DFT results

| formula | space group | theory | cell volume per atom [Å³/atom] |
|---|---|---|---|
| ErYO6Se | No. 110 | r2SCAN+rVV10 | 12.3 |